DFT results

In-deficient site (V_In) with 2 H added, close to the a-HfO<sub>2</sub>/a-In<sub>2</sub>O<sub>3</sub> interface (a-In<sub>2</sub>O<sub>3</sub> side of interface 1, d = 3.0 Å) was studied in HSE06 hybrid DFT (remark: one site in one model; a metastable level; the glass itself may hold the carrier; includes a wider rearrangement of the stack; this method missed its lab check), where its ε(+3/+2) − E<sub>VBM</sub>, a-In<sub>2</sub>O<sub>3</sub> equals 1.66 eV, its ε(+2/+1) − E<sub>VBM</sub>, a-In<sub>2</sub>O<sub>3</sub> equals 0.03 eV and its ε(0/-1) − E<sub>VBM</sub>, a-In<sub>2</sub>O<sub>3</sub> equals 1.10 eV.